DFT results

Calculations on IrScH<sub>3</sub> (space group P-3m1) with r2SCAN yield a mass density of 8.03 g/cc, an energy above the lowest-energy combination of other phases of 152 meV/atom and a cohesive energy E<sub>c</sub> of 4.13 eV/atom.
With r²SCANh, we obtain for Sm<sub>2</sub>O<sub>3</sub> (space group R-3c) (remark: 4f levels left out) a calculated lowest direct bandgap of 5.61 eV. Measurements on Sm2O3 (cubic, Ia-3) find a band gap of 5.0 eV.
With r2SCAN, we obtain for BiTiLa (space group P4/nmm) a site magnetic moment (max.) of 1.07 μB, a μ<sub>0M</sub> of 0.25 T, a magnitude of the spin polarization at the Fermi level of 57 % and an energy gain of the FM state over the most stable alternative spin configuration of 33 meV per magnetic atom.
With r²SCAN+U, we obtain for CuFeHf2O6 (space group P-31m) a mass density of 7.42 g/cc and an energy above the lowest-energy combination of other phases of 319 meV/atom.
With r²SCAN+rVV10, we obtain for Bi2FeTe5 (space group P-3m1) an atomic volume of 33.6 A^3/atom.
With r2SCAN, we obtain for Sc<sub>3</sub>GeSe<sub>2</sub> (space group Immm) a G of 57 GPa and a Young modulus of 140 GPa.
Calculations on Cs4Os2O3Br9 (space group I4/mmm) with HSE06 yield a calculated energy gap of 1.58 eV.
With r2SCAN, we obtain for SrSc4Pd5 (space group P4/mmm) a net magnetic moment μ of 0.00 μ_B/atom.